Calculated properties

- fct FePt, 8 GPa: DFT (PBEsol) calculated band gap 0.0 eV
- TaNi2B4 (space group Immm, #71): HSE12 cell volume per atom 8 A^3/atom
- Sc4AuAg2Al (space group R-3m): PET-OMAD-S (machine-learned potential) elastic tensor component C44 30.89 GPa, Poisson's ratio (Hill) 0.331, isotropic aggregate VP 4.490 km/s, polycrystalline transverse sound velocity 2.256 km/s, θD from the mean sound velocity 281.5 K
- CaSbNO2 (space group I4/mcm, #140): hybrid DFT (HSE06) calculated band gap 0.9 eV
- Ni2Co5Cu (space group Cmmm): DFT (PBEsol) bulk modulus B 229 GPa
- PdTl2F6 (space group P-3m1, #164): DFT (r2SCAN) electron effective mass m* 3.32 m_e
- Sr2Sc2O5 (space group C2/m, #12): DFT (PBEsol) formation enthalpy -3.2 eV per atom
- Au2InSb2 (space group P63/mmc): DFT (r2SCAN) crystallographic density Dx 10.19 g/cm^3, mean nearest-neighbour (NN) spacing 2.849 Å, cell length a 4.661 Å, unit cell dimension c 13.04 Å, mean distance between the antimony site and the 4 closest atoms 2.836 Å
- Fr2KGaCl6 (space group Fm-3m, #225): AK13 optical extinction coefficient at a wavelength of 193 nm 0.000, long-wavelength refractive index n∞ averaged over polarisation directions 1.549, optical birefringence (extraordinary minus ordinary) 0.000
- Gd4Ru7Ge6 (space group Im-3m): PBE+U cell volume per atom 18 A^3/atom
- Co2ZrSi2 (space group I4/mmm, #139): DFT (LDA) electronic density of states near the Fermi level (within about 0.2 eV) 0.513 states/eV per atom
- Sc4PSeS2 (space group Imma), Imma order with 46% unlike pairs: PET-OMat-S (machine-learned potential) formation enthalpy -1.8 eV per atom
- ZrTiSi4 (space group P-1, #2): DFT (r2SCAN) electronic density of states near the Fermi level (within about 0.4 eV) 0.268 states/eV per atom
- CrPt4Au3 (space group I4/mmm, #139): DFT (LDA) magnetic moment 0.4 μ_B/atom
- K2AuCuSe2 (space group C2/m, #12), (010) in-plane biaxial strain of -0.75%: hybrid DFT (HSE06) cell length a 14.90 Å, cell parameter along the b axis 4.933 Å, unit cell dimension c 5.241 Å, crystallographic density Dx 4.281 g/cm^3, mean nearest-neighbour (NN) spacing 2.647 Å, min. K–1NN distance 3.286 Å
- In2Al3BN6 (space group R3): DFT (r2SCAN) formation enthalpy -1.0 eV per atom